Calculated properties

reaction Ru(CH3)Cp(CO)2* → Ru(CH2)Cp(CO)2* + H* on Ru(0001) precovered with 7.5 NH per nm², slab area 1.59 × 10⁻¹⁴ cm² per cell by harmonic transition-state theory on RPBE//rev-vdW-DF2 (remark: the layer has a lower arrangement that the search missed; may be too fast, as any rise to the separated fragments isn't counted; the reactant is unbound in this method, so this means little) → log10 of the forward rate constant in s⁻¹ (200 °C) 1.3, log10 of the forward rate constant in s⁻¹ (300 °C) 3.2, log10 of the forward rate constant in s⁻¹ (400 °C) 4.6
amorphous InZnO_x (In/Zn = 5/1), O atom (bonded to 3 In at 2.09 to 2.15 Å), melt-quench model no. 4, without defects by DFT (r2SCAN) (remark: such values missed their lab check; a learned potential made the glass) → quadrupole coupling C_Q of ¹⁷O 5.36 MHz, field-gradient asymmetry η 0.67